Formula; System; Method; Remark; Closest Cl···Cl contact between the adsorbed molecule and the inhibitor layer [Å]; Elevation of the precursor's Hf above the highest non-hydrogen atom of the undisturbed layer [Å]; net Bader charge on the adsorbed molecule [e]
clean Cu(111); "HfCl4 adsorbed on a full inhibitor layer of trichloro(propyl)silane (bound by Si(nPr)Cl3 → SiC3H7Cl2* + Cl*; 2.0 per nm²), 1.48 nm² cell"; r2SCAN+rVV10; the adsorbed precursor has a lower state, perhaps behind a barrier; 3.60; 1.9; 0.00